Q: What does r2SCAN meta-GGA give for LiCuGa2Te4 (space group I-42m)?
A: The hole mass (harmonic mean over directions) is 0.260 m_e.